{"compound": "ZrS2", "space_group": "P-3m1", "system": "cleavage on the (10-10) plane, 1T polytype, cut between atomic planes 1.06 Å apart, with S outermost on both sides", "method": "r2SCAN+rVV10", "cohesive stress at a rigid separation of 0.15 Å [GPa]": 8.30, "cohesive stress at a rigid separation of 0.3 Å [GPa]": 12.7, "cohesive stress at a rigid separation of 0.45 Å [GPa]": 14.4, "cohesive stress at a rigid separation of 0.53 Å [GPa]": 14.6, "cohesive stress at a rigid separation of 0.6 Å [GPa]": 14.5, "cohesive stress at a rigid separation of 0.8 Å [GPa]": 13.1}
{"compound": "cubic Cu", "space_group": "Fm3̄m", "system": "brittle cleavage along a (111) sheet of In solutes occupying Cu lattice sites, 18.09 In per nm² or 1 per primitive cell of the plane, neutral cell, cut between atomic planes 2.06 Å apart", "method": "r²SCAN", "cohesive stress at a rigid separation of 0.25 Å [GPa]": 6.77, "cohesive stress at a rigid separation of 0.38 Å [GPa]": 7.33, "cohesive stress at a rigid separation of 0.45 Å [GPa]": 7.21, "cohesive stress at a rigid separation of 0.65 Å [GPa]": 6.33, "cohesive stress at a rigid separation of 0.9 Å [GPa]": 5.14, "cohesive stress at a rigid separation of 1.4 Å [GPa]": 3.76}
{"compound": "cubic Ni₃Si", "space_group": "Pm3̄m", "system": "cleavage along the (111) plane, L12 structure, cut between atomic planes 2.00 Å apart, with Ni and Si outermost on both sides", "method": "r²SCAN", "remark": "r2SCAN probably overstates the clean faces' magnetism", "cohesive stress at a rigid separation of 0.15 Å [GPa]": 20.5, "cohesive stress at a rigid separation of 0.3 Å [GPa]": 30.8, "cohesive stress at a rigid separation of 0.45 Å [GPa]": 33.2, "cohesive stress at a rigid separation of 0.6 Å [GPa]": 31.3, "cohesive stress at a rigid separation of 0.8 Å [GPa]": 26.7, "cohesive stress at a rigid separation of 1.05 Å [GPa]": 20.8}
{"compound": "hexagonal Ru", "space_group": "P6₃/mmc", "system": "brittle cleavage along a (0001) sheet of Cd solutes occupying Ru lattice sites, 3.95 Cd per nm² or 1 per 4 primitive cells of the plane, neutral cell, cut between atomic planes 2.13 Å apart", "method": "r²SCAN", "remark": "r2SCAN probably overstates the clean faces' magnetism", "cohesive stress at a rigid separation of 0.25 Å [GPa]": 26.8, "cohesive stress at a rigid separation of 0.45 Å [GPa]": 31.9, "cohesive stress at a rigid separation of 0.54 Å [GPa]": 32.4, "cohesive stress at a rigid separation of 0.65 Å [GPa]": 31.8, "cohesive stress at a rigid separation of 0.9 Å [GPa]": 27.9, "cohesive stress at a rigid separation of 1.4 Å [GPa]": 17.3}